{"compound": "As DB with three Ga back bonds near the HfO2/(110) GaAs interface", "system": "d = 1.1 Å from interface 2 into GaAs, lower GaAs(110)/HfO2 interface", "method": "HSE06", "remark": "one site in one model; shallow levels aren't counted", "thermodynamically stable charge state for E_F at the GaAs valence band maximum [e]": 0.00, "q (E_F at GaAs CBM) [e]": -1}